Calculated properties

crystal	case	method	remark	segregation energy from its most stable site in bulk Rh (negative if bound) (most stable site) [eV]
fcc Rh Σ7(321)[$\bar{1}$11] symmetric tilt GB with W solute	areal solute density 1.23 atoms/nm²	DFT (PBEsol)	the same calculation in r2SCAN missed its lab check; the solute's site lies off the boundary plane	-0.01